amorphous SiO₂ with 4.1 OH/nm², band of the bend of OH bonded to Si (mixed with the Si-O stretch of OH bonded to Si; the 2nd highest in wavenumber of 3 such; one mode per cell) at the reacting site before the step O-H* + (O)2Hf(NEtMe)2* → (O)3Hf(NEtMe)* + HNEtMe (earlier: Hf(NEtMe)4 binds at O-H and loses NEtMe as HNEtMe, then the grafted group loses NEtMe as HNEtMe to another O-H), lateral cell size 1.5 nm² by rev-vdW-DF2 (remark: such values missed their lab check in r2SCAN+rVV10; one small patch, and a learned potential made the glass) => harmonic frequency 1044 cm^-1
bare Ru(0001), gain peak (mostly the C-H stretch of CH3 bonded to Ru and Si; the lower in wavenumber of 2 such) in the infrared difference spectrum (after less before, reacting groups only, field normal to the surface, 20 cm-1 line width) of the step SiHMe3 → SiMe3* + H*, 1.0 nm² cell by r2SCAN+rVV10 (remark: such values missed their lab check in r2SCAN+rVV10; the product may have lower forms) => harmonic frequency 2608 cm^-1
hydroxylated (001) face of monoclinic-phase HfO₂ with bridge-bonded OH at an areal density of 7.6 nm⁻², band of the bend of OH bonded to two Hf (mixed with the symmetric Hf-O stretch of O bonded to two Hf; the 5th highest in wavenumber of 5 such; one mode per cell) at the reacting site after the step O-H* + (O)2HfCl2* → (O)3HfCl* + HCl (earlier: HfCl4 binds at O-H and loses Cl as HCl, then the grafted group loses Cl as HCl to another O-H; one surface proton had also moved), lateral cell size 1.1 nm² by r2SCAN+rVV10 (remark: such values missed their lab check in r2SCAN+rVV10; the product may have lower forms; less sure, as it couples to atoms that were held) => harmonic frequency 592 cm^-1
adsorbate-free Ir(111), band of the Mo-Cl stretch of Cl bonded to Mo (one mode per cell) at the reacting site after the step MoOCl4 → MoOCl3* + Cl*, lateral cell size 1.0 nm² by r2SCAN+rVV10 (remark: such values missed their lab check in r2SCAN+rVV10; the product may have lower forms) => harmonic frequency 387 cm^-1
H/Si₀.₅Ge₀.₅(100)-(2×1) with two H per dimer (one on each atom), band of the rock of CH3 bonded to N (mixed with the rock of CH3 bonded to C; the higher in wavenumber of 2 such; 3 modes per cell) at the reacting site after the step Si-H* + Hf(NEtMe)4 → Si-Hf(NEtMe)3* + HNEtMe, lateral cell size 1.2 nm² by rev-vdW-DF2 (remark: one random arrangement of the alloy; the product may have lower forms) => intensity-weighted mean harmonic frequency 1201 cm^-1
clean Si(111)-2×2 with adatoms, band of the Si-B stretch of BH3 bonded to Si (one mode per cell) at the reacting site after the step B2H6(g) → BH3* + BH3(g) (at an adatom and the nearest rest atom (bare Si and bare Si)), lateral cell size 1.5 nm² by rev-vdW-DF2 (remark: the product may have lower forms) => harmonic frequency 530 cm^-1
amorphous InGaZnO₄ with 6.9 OH/nm², band of the rock of CH3 bonded to C (the 2nd highest in wavenumber of 3 such; one mode per cell) at the reacting site after the step O-AlMe(OiPr)* + H2O → O-Al(OH)(OiPr)* + CH4 (earlier: AlMe2(OiPr) monomer binds at O-H and loses Me as CH4), lateral cell size 1.2 nm² by GGA-PBEsol (remark: such values missed their lab check in r2SCAN+rVV10; one small patch, and a learned potential made the glass; the product may have lower forms) => harmonic frequency 1093 cm^-1
(0001) face of beta-Si₃N₄ carrying 6.0 NH₂ sites and 6.0 NH sites per nm², band of the antisymmetric N-H stretch of NH2 bonded to Hf and N (one mode per cell) at the reacting site after the step N-HfCl3* + N2H4 → N-HfCl2(NHNH2)* + HCl (earlier: HfCl4 binds at N-H and loses Cl as HCl), lateral cell size 1.5 nm² by rev-vdW-DF2 (remark: such values missed their lab check in r2SCAN+rVV10; the product may have lower forms) => harmonic frequency 3387 cm^-1
bare Mo(110), band of the symmetric C-H stretch of CH3 bonded to three Mo (one mode per cell) at the reacting site before the step Me* + H* → CH4 (earlier: CH4 dissociates at a bond to H), 1.1 nm² cell by r2SCAN+rVV10 (remark: such values missed their lab check in r2SCAN+rVV10) => harmonic frequency 2745 cm^-1, 0→1 transition wavenumber (Morse oscillator estimate) 2594 cm^-1, ω_harm (D in place of H) 1979 cm^-1